First-principles data

a-GeSe, reaction Ge-Se + NH3 → Ge-NH2 + H-Se of one molecule with one Ge-Se bond, one site picked for a low-lying product, d(Ge–Se) = 2.51 Å, ∠Ge–Se–Ge = 101°, attacked Ge bound to 3 Se, leaving Se to 2 Ge by r2SCAN on r2SCAN+rVV10 geometries (remark: barely checked against measurements; a learned potential made the glass; probably about 0.2 eV too low, to judge by coupled cluster on molecules; the attacked bond doesn't fully break) => transition-state energy (relative to the free gas and the empty glass) 1.63 eV, activation barrier (from the molecule's lowest state beside the bond) 1.24 eV
Bi at the coincidence interface of Cu(111) with Ti(0001), substituting on the most open Cu site, one solute atom per 0.66 nm², matched at 4:3 surface cells, rotated by 30°, Ti strained by -0.6% and -0.6% by DFT (r2SCAN) (remark: not checked against measurements; an idealized interface, with no sites tried inside the Ti) => segregation energy from a substitutional site in bulk Cu (negative if bound) -0.42 eV
TaN in Fm3̄m, cubic, freestanding 0.64 nm (111) film, 5-atomic-layer slab with two Ta-terminated surfaces by RPBE on rescaled r2SCAN geometries (remark: this method missed its lab check on elements' work functions) => work function 4.72 eV
MgO in Fm-3m, F on O's site next to Ti on Mg's site, in its lowest form at each charge by DFT (r2SCAN) (remark: not checked against measurements) => transition level above valence band (+1/0) 5.32 eV, pressure coefficient of the transition level's height above the valence band (+1/0) 18 meV/GPa, pressure coefficient of the transition level's depth below the conduction band (+1/0) 43 meV/GPa
tetragonal MgF₂, selenium dopant on a fluorine site by hybrid DFT (HSE06) => distance from the Se atom to its nearest neighbour, F (charge +5) 1.77 Å, displacement of the Se atom from the lattice site (charge +5) 1.71 Å, distance from the Se atom to its nearest neighbour, F (charge +4) 1.78 Å, displacement of the Se atom from the lattice site (charge +4) 1.69 Å, distance from the Se atom to its nearest neighbour, F (charge +3) 1.82 Å, displacement of the Se atom from the lattice site (charge +3) 1.75 Å
diamond cubic Si in Fd-3m, Te on Si's site next to interstitial O, net spin 0 μB at charge +2 and 1 μB at charge +1 by DFT (r2SCAN) (remark: such values missed their lab check) => emission width at 0 K (electron capture at charge +2) 0.05 eV, emission width at 0 K (hole capture at charge +1) 0.06 eV
reaction AlCpI* → AlI* + (Cp)* on Al-terminated NiAl(100) by r2SCAN+rVV10//rev-vdW-DF2 (remark: this method puts whole depositions too far uphill; an adsorbate's ring lies on the surface, and has nearly left its metal) => reaction energy (each species adsorbed separately) -0.81 eV
FeCo in Pm3̄m, cubic, (110)[001] shear loading, all other σ_ij = 0 by DFT-PBEsol (remark: past the first instability in PBEsol) => stiffness of the softest long-wavelength acoustic wave (at 21% shear strain) -0.4 GPa
a-In₂O₃, reaction In-O + NH3 → In-NH2 + H-O of one molecule with one In-O bond, for one 2.16 Å In–O linkage taken as typical, its attacked In having 6 bonds to O and its outgoing O bridging 4 In at 100°, 110° and 127° to the linkage by PBE0-D3(BJ) on r2SCAN+rVV10 geometries (remark: barely checked against measurements; a learned potential made the glass; other bonds change too; probably about 0.2 eV too low, to judge by coupled cluster on molecules; the search is unsure in glasses with a metal; includes the molecule's move from another atom, where it may react more easily) => activation barrier (from the molecule's lowest state beside the bond) 0.41 eV
amorphous oxide with a metal composition of In:Ga:Zn = 2:1:3, O atom (bonded to 2 In and 2 Zn; 2.74 Å from the defect) at an O vacancy (charge +2; the missing O was bonded to 2 In and 2 Zn; nearest metals Zn at 2.1 Å, In at 2.3 Å, In at 2.3 Å, Zn at 2.4 Å and Zn at 3.5 Å) by LAK on r2SCAN geometries (remark: such values missed their lab check; a learned potential made the glass) => quadrupole coupling C_Q of ¹⁷O 2.14 MHz
amorphous oxide with a metal composition of In:Ga:Zn = 5:1:3, O atom (bonded to 4 Zn; 3.93 Å from the defect) at an O vacancy with one H 3.0 Å away (charge -1; as H on metal; the missing O was bonded to 1 Ga and 2 Zn; the metals nearest to the vacant site are Ga at 1.6 Å, Zn at 1.7 Å, Zn at 2.0 Å, Zn at 3.0 Å and Zn at 3.2 Å) by DFT (r2SCAN) (remark: such values missed their lab check; a learned potential made the glass; it may ionize in a larger cell; metals trap two of the electrons, and in HSE06 such forms are almost never as stable as charge +1) => quadrupole coupling C_Q of ¹⁷O 3.16 MHz, field-gradient asymmetry η 0.82
GaInS₃ monolayer, α-In₂Se₃ structure, sulfur-gallium-sulfur-indium-sulfur from the bottom, relaxed from a polar seed structure with metal-anion tetrahedra below and octahedra above by DFT (r2SCAN) (remark: not checked against measurements) => valence band maximum relative to the vacuum above -7.231 eV, conduction band minimum relative to the vacuum above -5.881 eV
O diffusion along the coincidence interface of Cu(001) with TiN(001), lattices matched 13:9 by surface cells, in-plane rotation 33.7°, TiN lattice strained to fit by 1.5% and 1.5% by DFT-PBEsol (remark: the same calculation in r2SCAN missed its lab check; an idealized interface) => energy of the substitutional O above the most stable state of O there 0.07 eV, energy of the interstitial O above the most stable state of O there 0.00 eV
diffusion of the pair of substitutional Co and a vacancy on Ni sites along the (110) twin boundary in MnP-type NiSi by DFT (r2SCAN) (remark: not checked against measurements) => migration barrier (along [001]) 2.27 eV, migration barrier (along [1-10]) 2.27 eV, migration barrier in the easiest direction minus the bulk's -0.46 eV, migration barrier in the easiest direction minus the bulk's, plus the segregation energy -0.90 eV
bare hexagonal La2O3(0001), ordered monolayer of the sulfonic acid C10H5F17O3S (R-SO3H → RSO3* + H*, R = 1H,1H,2H,2H-perfluorodecyl, H* on a surface anion), 3.74 molecules per nm², 2 per cell by r2SCAN+rVV10 on rev-vdW-DF2 geometries (remark: not checked against measurements; includes a rearrangement of the surface) => reaction energy per molecule (from the uncoated surface and the gas, negative if favourable) -3.72 eV
elementary step CHCHC* → CHCC* + H* on the Si-terminated ZrSi₂(021) surface, axes c < a < b by optB88-vdW//rev-vdW-DF2 (remark: not checked against measurements) => reaction energy (each species adsorbed separately) 0.23 eV
polar orthorhombic ZrO₂ (space group Pca2_1) with 3.12% of the cations replaced by Ba and 3.12% by Mo, 0 GPa, one Zr₃₀BaMoO₆₄ quasirandom supercell, spatially uniform +P to −P switching, cross-plane oxygen motion through Pbcm by DFT (r2SCAN) (remark: not checked against measurements) => switching barrier 130.6 meV per formula unit, energy of the reversed state relative to the start, with the dopants left in place 0.2 meV per formula unit, spontaneous polarization (half the charge switched along c) 73.8 μC/cm²
Si vacancy close to the SiO₂/strained Si₀.₇₅Ge₀.₂₅(110) interface (in-plane lattice constant of Si), 8.7 Å into Si₀.₇₅Ge₀.₂₅ from interface no. 1, site having 3 Ge and 1 Si atoms as bonding partners by hybrid DFT (HSE06) (remark: one site in one model; not converged with the cell's size; this method missed its lab check) => effective correlation energy U (charge +1) 0.10 eV, effective correlation energy U (charge 0) 0.79 eV
3-layer stack of MoSi2N4 in AbBcBbA BaAcAaB AbBcBbA stacking, stacking listed bottom to top, anions in uppercase by rev-vdW-DF2 (remark: not checked against measurements; this method probably binds layers somewhat too strongly) => interlayer binding energy (per interface) 25.44 meV/Å²
Hf substituted for one Ti atom 4.2 Å below the TiN(100) surface by RPBE on rescaled rev-vdW-DF2 geometries (remark: the same calculation in rev-vdW-DF2 missed its lab check on pure metals) => substitution energy (Hf taken from solid Hf, Ti returned to solid Ti) 0.19 eV
(100)-oriented freestanding β-Ga₂O₃ (C2/m) film 6 cation layers thick, indexed on a 12.2 × 3.0 × 5.8 Å cell, 2×1 cell, bare, doped with 1 Sn for Ga and 1 N for O per 35 Å² cell, dopants in the middle layers by one-shot HSE06 on r2SCAN+rVV10 orbitals and geometries (remark: not checked against measurements; the k-mesh can miss a band edge) => ionisation energy (face with the higher vacuum level) 7.84 eV, ionisation energy (face with the lower vacuum level) 7.68 eV, electron affinity (face with the higher vacuum level) 4.27 eV, electron affinity (face with the lower vacuum level) 4.10 eV, calculated band gap (counting any surface states) 3.6 eV
Hf silicate Hf-O scission by HF₂⁻ (Hf(OSiH₃)₂(OH)-OSiH₃ cluster, aqueous phase), plus 3 explicit H2O, etchant conc. 1 M, route beginning with attachment of the incoming group to the metal by LC-ωPBE-D3(BJ)/SMD//B3LYP-D4 (remark: this method missed its lab check; the metal has fewer neighbors than in many solids, so may react far more easily than its film; the metal may hold too few waters; ωB97M-V's barriers on metals are below measured ones; forms with a further bridge, which can be much lower, were left out) => Gibbs energy barrier at 25 °C (largest rise from the reactants or any minimum reached first) 65.0 kJ/mol, log10 of the Eyring rate per bond in s⁻¹ (25 °C, 1 mol/L of etchant) 1.4
decomposition of surface-bound CCHCHCHCC to surface-bound CCCHCHCC and hydrogen adatom on Ir(100) by rev-vdW-DF2 (remark: not checked against measurements) => reaction energy (each species adsorbed separately) -0.34 eV
amino-functionalized (001) facet of monoclinic-phase HfO₂, carrying 3.8 NH₂ bridges and 3.8 OH bridges per nm², Cl atom (bonded to Hf, and to Hf of the surface; accepting an H bond from N; one of 2 alike) of intact adsorbed HfCl4, surface coverage 0.95 nm⁻² by PBEsol ΔSCF on r2SCAN+rVV10 geometries (remark: not checked against measurements; the surface is metastable, as it has a lower form) => core-level Cl 2p3/2 binding-energy shift (relative to Cl bonded to Hf in gaseous HfCl4) -3.00 eV